DFT results

| Crystal | System | Theory | Remark | Result |
|---|---|---|---|---|
| complexation reaction [Fe(CN)2(H2O)4] + CN⁻ → [Fe(CN)3(H2O)3]⁻ + H2O in water | ligand, in any protonation state: cyanide | r²SCAN-D4/SMD//B3LYP-D4 with 12 explicit outer waters | the same calculation in ωB97M-V/SMD missed its lab check; the method's mean absolute error on like measurements is 1.9 log units; a species may have a lower form | log10 of the complex formation constant at 25 °C 5.2 |
| model SiOCH: methylated a-SiO2, 2.8 Si-CH3 nm⁻², 1.4 OH nm⁻² | (1-ethyl-1,4-cyclohexadiene)(ethylbenzene)ruthenium adsorbed on a full inhibitor layer of acetic acid (bound by AcOH + OH* → C2H3O2* + H2O; 0.7 per nm²), 10 Pa gas pressure, 1.45 nm² cell | transition-state theory on HSE06-D3(BJ)//r²SCAN+rVV10 | not checked against measurements; crowded by its periodic images; one patch of a glass that a learned potential made; the slab may have a lower form; with estimated vibrations | log10 of the equilibrium fractional coverage by the intact molecule at 250 °C, ignoring reactions -7.3 |